Computed values

| Formula | Symmetry | Case | Functional | Remark | Result |
|---|---|---|---|---|---|
| Zn-Pb compound ZnPb | Pm3̄m | (110) facet, t_film = 7.8 Å | WC | - | density of states within about 0.2 eV of the Fermi energy 0.503 states/eV per atom |
| hafnium scandium nitride (HfSc₃N₄) | Pm3̄m | - | PET-MAD-S 1.6 (machine-learned potential) | - | atomic volume 11.3 Å³/atom |
| PtSeTe | P3m1 | atomically thin sheet, 3 monolayers | PBE+D3(BJ) | - | calculated band gap 0.00 eV |
| ruthenium nickel silicide (RuNiSi₂) | P4/mmm | (110) facet, t_film = 4.1 Å | AM05 | doubtful: it includes the strain energy of another functional's geometry | surface energy 1.57 J/m^2 |